Computed values

* Cs2SiS3 (C2/m), neutral Si vacancy, 36-atom cell: r2SCAN+rVV10 total spin magnetic moment of the cell 2 μB, maximum atom-resolved spin moment 0.482 μB
* Ac<sub>2</sub>Li<sub>6</sub>AsP<sub>3</sub> (No. 8): HSE06 mass per unit volume 4.779 g cm⁻³, average distance from each atom to its closest neighbor 2.682 Å, a-axis lattice constant 16.07 Å, unit-cell edge length b 4.329 Å, c 7.496 Å, lattice parameter β (conventional cell) 117.8 deg
* Ga<sub>2</sub>HgS<sub>2</sub>Se<sub>2</sub> (No. 5): PET-OMat-S (machine-learned potential) isotropic shear modulus μ (Hill approximation) 20.01 GPa, polycrystalline Young's modulus (Hill) 50.13 GPa, Poisson's ratio (Voigt–Reuss–Hill average) 0.253
* Au5AgSb (P4/mmm), neutral Au-on-Ag antisite, 28-atom cell: r2SCAN average DOS within approximately ±0.4 eV of the Fermi level 0.349 states/eV per atom
* Ga5Al3As8 (P-4m2), Te substituting for As (next to 1 Al and 3 Ga), 1 in 32: HSE06 calculated occupied-unoccupied gap 0.000 eV
* AlZn<sub>7</sub> (No. 12), neutral missing Zn atom (next to 12 Zn), 32-atom host supercell: HSEsol average DOS within approximately ±0.4 eV of the Fermi level 0.281 states/eV per atom
* Cr2WMoN4 (P-6m2), (11-20) surface, 4.2 Å film: HSEsol calculated band gap E<sub>g</sub> 0.00 eV
* Y2SnN (P63/mmc), C substituting for N, 1 in 8: HSE06 average DOS within approximately ±0.4 eV of the Fermi level 0.293 states/eV per atom
* AuCu2Ag4In2 (Cm): r2SCAN average DOS within approximately ±0.4 eV of the Fermi level 0.276 states/eV per atom, isotropic shear modulus μ (Hill approximation) 18.86 GPa, polycrystalline Young's modulus (Hill) 53.41 GPa, ΔE<sub>mix</sub> vs. C2/m AuAg<sub>6</sub>In<sub>2</sub> and C2/m AuCu<sub>6</sub>In<sub>2</sub> 43.03 meV per atom, Poisson's ratio (Voigt–Reuss–Hill average) 0.416, polycrystalline longitudinal elastic wave velocity v<sub>l</sub> 3.501 km/s
* TiHfTe<sub>4</sub> (No. 10), atomically thin sheet, layer number N = 1: r2SCAN (remark: doubtful: it includes the strain energy of another functional's geometry) formation energy per atom -0.87 eV/atom
* Al<sub>2</sub>Cu<sub>3</sub>Au<sub>2</sub>, thin film exposing the (001) face, roughly 13 angstroms thick, using the ordered phase's crystallographic axes: BLYP average DOS within approximately ±0.2 eV of the Fermi level 0.369 states/eV per atom
* Cu<sub>2</sub>SiS<sub>3</sub> (100) (No. 44), 10.9 Å thin film: r2SCAN E<sub>vac</sub> − E<sub>CBM</sub> 4.69 eV
* Ga<sub>2</sub>IrSr<sub>2</sub> (010) (No. 12), 4.3 Å thin film: HSE06 (remark: doubtful: it includes the strain energy of another functional's geometry) γ<sub>surf</sub> 0.61 J/m^2
* Zr<sub>3</sub>HfO<sub>8</sub> (No. 89): r2SCAN (remark: doubtful: the cell and its end members may not have kept one structure) ΔE<sub>mix</sub> vs. P4/nbm ZrO<sub>2</sub> and P4/nbm HfO<sub>2</sub> 1.458 meV per atom
* Mo<sub>3</sub>WZr<sub>2</sub> (No. 166): TM V/N 18.2 Å³/atom
* Co<sub>5</sub>Fe<sub>3</sub> (11-20) (No. 156), 4.9 Å thin film: PET-OMat-S (machine-learned potential) γ<sub>surf</sub> 2.45 J/m^2
* CuAl2-type Ta2Ni (I4/mcm): PBEsol formation energy per atom -0.25 eV/atom
* W<sub>3</sub>Hf<sub>3</sub>C<sub>4</sub>Si<sub>2</sub> (No. 156), neutral antisite W on the Hf sublattice (site 2 of 3), 48-atom host supercell, chemical potentials taken from the elemental phases: r2SCAN (remark: doubtful: the cells may differ in a second way, such as a distortion that only some of them made, so their differences needn't come from the stated change) E<sub>f</sub> 1.56 eV
* ScAgZn2 (F-43m), (110) surface, 6.8 Å film: HSE06 calculated band gap E<sub>g</sub> 0.00 eV
* Y<sub>2</sub>SiMoO<sub>8</sub> (No. 5), neutral F interstitial, 24-atom host supercell, chemical potentials taken from the elemental phases: r2SCAN E<sub>f</sub> 0.80 eV
* V3Mo5N8 (P-3m1), neutral Mo vacancy (site 3 of 3), 32-atom cell, from the pure elements: GAM (remark: doubtful: it includes the strain energy of another functional's geometry) E<sub>f</sub> 0.10 eV
* Zn<sub>3</sub>Cu<sub>2</sub>PtHf<sub>3</sub> (No. 189): PBEsol average DOS within approximately ±0.4 eV of the Fermi level 0.703 states/eV per atom
* In<sub>4</sub>Cu<sub>3</sub>Ni<sub>5</sub> (No. 156), Au substituting for Cu (next to 5 In and 9 Ni), site fraction 1/9: r2SCAN+rVV10 ΔE<sub>sub</sub> 0.19 eV
* Co<sub>10</sub>WMoTa<sub>4</sub> (No. 69): PET-OMat-S (machine-learned potential) V/N 12.9 Å³/atom